First-principles data

- diamond-cubic Ge (space group Fd-3m, #227), defect pair of a substitutional boron dopant and a substitutional silicon dopant (B_Ge–Si_Ge), at the experimental lattice parameters, charge state -1: r2SCAN (remark: such values missed their lab check; one k-point can split like atoms by about 0.3 eV) initial-state Ge 2p BE shift vs. the perfect crystal (avg. of 3 atoms, 2.7 Å from defect center) -0.23 eV, initial-state Ge 2p BE shift vs. the perfect crystal (avg. of 3 atoms, 3.0 Å from defect center) -0.23 eV, initial-state Ge 2p BE shift vs. the perfect crystal (avg. of 6 atoms, 4.1 Å from defect center) -0.23 eV, initial-state Ge 2p BE shift vs. the perfect crystal (avg. of 2 atoms, 4.8 Å from defect center) -0.20 eV